Simulation summary

When the Si-intercalated hcp Ru(0001) / hcp Ru(0001) junction at 3.5 Si atoms per nm² (listed from the bottom up, close-packed rows parallel) is calculated with DFT (r2SCAN) (remark: an idealized interface), the q_Bader(Si), interlayer average is 0.33 e and the minimum Si–Ru separation is 2.61 Å.